First-principles data

Calculations on O6 Sn1 Sr1 Te1 [No. 149] with r2SCAN yield a distance between the nearest tellurium and oxygen atoms of 1.94 Å, a distance between the nearest tin and oxygen atoms of 2.07 Å and a distance between the nearest strontium and oxygen atoms of 2.55 Å.

Calculations on Al2 C1 S1 [No. 115] with r2SCAN yield a distance between the nearest aluminum and carbon atoms of 1.97 Å and a distance between the nearest aluminum and sulfur atoms of 2.35 Å.

Calculations on CaSeO4·2H2O [No. 15] with r2SCAN+rVV10 yield a distance between the nearest hydrogen and oxygen atoms of 0.98 Å, a distance between the nearest selenium and oxygen atoms of 1.64 Å and a distance between the nearest calcium and oxygen atoms of 2.34 Å.

With r2SCAN, we obtain for Ga1 Hf1 Zr1 [No. 69] a Ga–Ga nearest-neighbor distance of 2.69 Å, a distance between the nearest hafnium and gallium atoms of 2.84 Å and a Zr–Zr nearest-neighbor distance of 2.84 Å.

Calculations on trigonal KLiSO4 with r2SCAN yield a distance between the nearest sulfur and oxygen atoms of 1.48 Å, a distance between the nearest lithium and oxygen atoms of 1.90 Å and a distance between the nearest potassium and oxygen atoms of 2.84 Å.

With r2SCAN+rVV10, we obtain for Au2 Ge1 S2 Se2 Sr1 [No. 5] a distance between the nearest germanium and sulfur atoms of 2.25 Å, a distance between the nearest gold and sulfur atoms of 2.33 Å, a distance between the nearest germanium and selenium atoms of 2.38 Å, a distance between the nearest gold and selenium atoms of 2.44 Å and a distance between the nearest strontium and sulfur atoms of 3.03 Å.

Calculations on cubic perovskite CsYbF3 with r2SCAN yield a distance between the nearest ytterbium and fluorine atoms of 2.30 Å and a distance between the nearest cesium and fluorine atoms of 3.25 Å.

With r2SCAN, we obtain for Al3 B4 La1 O12 [No. 155] a distance between the nearest boron and oxygen atoms of 1.36 Å, a distance between the nearest aluminum and oxygen atoms of 1.85 Å and a distance between the nearest lanthanum and oxygen atoms of 2.41 Å.